Calculated properties

PBEsol gives CaGa2GeO6 in R-3, #148 a calculated min. direct gap of 3.811 eV.